compound	space group	case	functional	remark	result
Cd2AsCl	R-3m	-	WC	-	DOS near E_F (about ±0.2 eV) 0.211 states/eV per atom; ⟨v_F⟩ 5.675 10⁵ m/s
CdO	P4/nmm	-	PBE+D3(BJ)	doubtful	DOS near E_F (about ±0.2 eV) 0.126 states/eV per atom
ZrNbO4	P-4m2	+1.5% biaxial strain in the (001) plane	revPBE	doubtful: the average over energy may be far from the value at the Fermi level itself, and can even change the other way	DOS near E_F (about ±0.2 eV) 0.650 states/eV per atom
Ni4Fe3Mn	P2/m	-	LAK	-	DOS near E_F (about ±0.2 eV) 0.516 states/eV per atom; spin polarization near the Fermi level -51.17 %; largest local spin magnetic moment μ_spin 3.489 μ_B